Crystal; Symmetry; Case; Theory; Remark; Work function change relative to the clean surface [eV]
Rh; Fm-3m; foreign Mn atom on the (111) crystal face, unreconstructed stepped (332) surface, 12.3 Å wide terraces, close-packed B steps with triangular microfacets, one step-edge Rh replaced by Mn every 8.0 Å along the edge; PBEsol; converged only to about 0.04 eV; 0.01
Ir; Fm-3m; adsorbed atomic H on the (111) surface, unreconstructed, with the B step (close-packed, with a triangular microfacet), on the vicinal (332) surface with terraces 12.5 Å wide, one H per 8.1 Å of step, with H in the terrace's middle, in an hcp hollow, bonded to 3 Ir of the terrace; PBEsol; converged only to about 0.04 eV; -0.05